When the (010) surface of RuAuSb6 (space group C2/m) is calculated with r2SCAN+rVV10, the vacuum work function is 4.6 eV.

When the Rh$_2$As(101) surface (space group Pnma) is calculated with r²SCAN, the vacuum work function is 4.9 eV.

We ran band alignment (HSE06, as a correction to r2SCAN) on the (001) surface of Hf3GeO8 (space group I-42m) and found that its CBO with respect to cubic SiC (HSE06) is 1.88 eV, its hole barrier height Φ$_h$ from cubic-phase SiC (HSE06) is 2.26 eV and its lower of the HSE06 electron and hole injection barriers from cubic SiC at the lowest-energy surface is 1.88 eV.

We ran r²SCAN on Co$_2$Al$_5$ (space group P6$_3$/mmc) and found that its average energy of a set of vacancies is 1.22 eV.

We ran r2SCAN+D4 on YTe$_3$ (space group Cmcm) and found that its net magnetic moment μ is 0.0 μB per atom.

When K4BeAs2 (space group R-3m) is calculated with HSE06+D3, the ΔH$_f$ is -0.5 eV per atom.

We ran r²SCAN on RhAuSn$_2$ (space group P$\bar{3}$m1) and found that its ρ is 10.80 g/cc, its ΔE vs. competing phases is -21 meV atom⁻¹, its crystal binding energy relative to isolated atoms is 4.18 eV per atom and its Fermi-level density of states is 0.40 per eV per atom.

When the ZrTa$_{11}$Si$_{24}$(21$\bar{1}$) surface (space group C2) is calculated with r²SCAN, the surface energy σ is 2.1 J/m^2.

When HfAu (space group P4/nmm) is calculated with r²SCAN, the atomic volume is 19 Å^3/atom.

We ran r²SCAN on 2H-CuGaO$_2$ (space group P6$_3$/mmc) and found that its elongation of the equilibrium crystal habit is 2.15, its flatness of the Wulff polyhedron is 1, its area fraction of the dominant facet family in the Wulff shape is 70 %, its area-weighted mean surface energy from the Wulff construction is 1.134 J/m^2, its formation energy ΔE$_f$ for a 5 nm crystallite is -1.402 eV per atom and its sphericity (Wulff construction) is 0.86.

We ran r²SCAN on Ag$_3$Sn$_2$Si$_3$P$_6$ (space group I$\bar{4}$3m) and found that its shear modulus μ is 39 GPa and its Young modulus is 100 GPa.

We ran RPBE on the Mn$_3$FeGe$_2$(100) surface (space group Amm2) (slab: large) and found that its carbon adsorption energy calculated with the RPBE functional is 2.30 eV, its oxygen adsorption energy calculated with the RPBE functional is 0.32 eV and its RPBE adsorption energy difference E$_{ads}$(C) − E$_{ads}$(O) is 1.98 eV.

When the MgAl$_2$Se$_4$(0001) surface (space group R$\bar{3}$m) is calculated with r2SCAN+rVV10, the ionization potential (semilocal DFT) is 5.19 eV and the semilocal EA is 3.45 eV.

We ran r²SCAN on the Ba$_7$Sb$_3$O$_2$(110) surface (space group I4/mmm) and found that its vacuum work function is 2.1 eV.

We ran r²SCAN on FeNi$_{15}$Sb$_4$ (space group P4/mmm) (remark: the magnetic order is undecided) and found that its net magnetic moment μ is 0.3 μB per atom.

When K$_2$NaGaAs$_2$ (space group Ibam) is calculated with r2SCAN+rVV10, the shear modulus μ is 16 GPa and the Young modulus is 39 GPa.